First-principles data

PdCu3 (I4/mmm) by RPA@r²SCAN → E_f -0.13 eV/atom